## NH2 adsorbed on Ir(111), with a quarter layer of O in fcc hollows (2×2), coverage 0.98 per nm², intact
vdW-DF2 results
shortest bond from adsorbate N to surface Ir: 2.12 Å